DFT results

orthorhombic Pb₃ZrSn₂O₉ (space group Pmm2, orthorhombic), +1% biaxial strain in the (001) plane; HSE06@PBE; computed bandgap energy: 3.0 eV
orthorhombic GaB₃N₂As₂ (space group Pmm2, orthorhombic); PBE0@PBE; computed bandgap energy: 1.5 eV
GaScN2 (space group P3m1), on the lattice of GaAlN2; GW (G₀W₀@PBE); computed bandgap energy: 4.0 eV
PbSi2N4 (space group Pm), at 10 GPa; AM05; computed bandgap energy: 0.7 eV
Mo₂SeS₃, 2D sheet, +2.4% uniaxial strain along a shortest lattice vector, other dimensions held; GLLB-SC; computed bandgap energy: 2.2 eV
rhombohedral NbMoCSi (space group R3m, rhombohedral), -2.4% biaxial strain in the (11-20) plane; PBEsol; computed bandgap energy: 0.0 eV
orthorhombic TiTa₂NbC₄ (space group Cmmm, orthorhombic), -0.8% biaxial strain in the (001) plane; LDA; computed bandgap energy: 0.0 eV
orthorhombic CdZnS₂ (space group Ima2, orthorhombic); PBE; computed bandgap energy: 1.3 eV
orthorhombic CGeSi₄ (space group Imm2, orthorhombic), +3% uniaxial strain along [100]; GFN1-xTB (tight binding); computed bandgap energy: 0.0 eV
hexagonal CoInSn₂ (space group P6̄m2, hexagonal); r²SCAN+rVV10; computed bandgap energy: 0.0 eV
Al2O3 (space group R-3), -4.5% biaxial strain in the (0001) plane, other dimensions held; GW (G₀W₀@PBE); computed bandgap energy: 9.5 eV; vs measured: unstrained Al2O3 (phase not stated): band gap 9.0 eV (bulk)
orthorhombic ZrTiV₂Si₄ (space group Pmm2, orthorhombic); r²SCAN; computed bandgap energy: 0.0 eV